DFT results

Task: estimate the PET-OMat-S (machine-learned potential) result for the Pb_Ga defect in ordered ScIn0.5Ga0.5O3 [R3, rhombohedral] (1 in 4).
Answer: substitution energy 3.1 eV

Task: estimate the r2SCAN result for the Mn_Mo defect (site 1 of 2) in MoN [P6_3/mmc, hexagonal] (under -0.8% of biaxial strain in the (0001) plane, 1 in 16) (remark: doubtful).
Answer: substitution energy 0.2 eV

Q: What does PET-MAD-S 1.6 (machine-learned potential) give for the Ga_Ge defect (next to 3 Ge and 1 Si) in Ge2Si [C2/m, monoclinic] (under +0.5% of biaxial strain in the (001) plane ({311} on the underlying cubic axes), 1 in 24)?
A: The substitution energy is -0.1 eV.

Task: estimate the SevenNet-l3i5 (machine-learned potential) result for the Fe_B defect in In2BPAs2 [I-4m2, tetragonal] (1 in 5).
Answer: substitution energy -0.8 eV

Task: estimate the PBE result for the Mg_Hg defect (11-fold site) in Hg [P6/mmm, hexagonal] (1 in 27) (remark: doubtful: it includes the strain energy of another functional's geometry).
Answer: substitution energy -0.2 eV

Q: What does LDA give for S substituting for B in alpha-MoB2 [P6/mmm] (1 in 16) (remark: doubtful: it includes the strain energy of another functional's geometry)?
A: The substitution energy is 3.6 eV.

Task: estimate the PET-OMat-S (machine-learned potential) result for the Ce_La defect in LaAgO2 [R-3m, rhombohedral] (1 in 7).
Answer: substitution energy -0.4 eV

Q: What does optB88-vdW give for the Cd_Zn defect in ordered Mg0.5Zn0.5Sn0.5Ge0.5O3 [R3, rhombohedral] (1 in 4) (remark: doubtful: it includes the strain energy of another functional's geometry)?
A: The substitution energy is 0.8 eV.

Q: What does r2SCAN give for Mg substituting for Na in NaAlI4 [Pnma] (1 in 4)?
A: The substitution energy is 2.5 eV.

Task: estimate the rev-vdW-DF2 result for the Si_Ge defect (site 5 of 7) in Ge7C [P3m1, trigonal] (1 in 28) (remark: doubtful: it includes the strain energy of another functional's geometry).
Answer: substitution energy -0.4 eV

Q: What does PBE give for the Ga_Pb defect in PdPb2 [I4/mcm, tetragonal] (1 in 16)?
A: The substitution energy is 0.0 eV.

Task: estimate the PBE result for the B_Ge defect (next to 1 Ge and 3 Si) in ordered Ge0.75Si0.25 [P6_3mc, hexagonal] (under -1.6% of biaxial strain in the (0001) plane, 1 in 24) (remark: doubtful: it includes the strain energy of another functional's geometry).
Answer: substitution energy 0.5 eV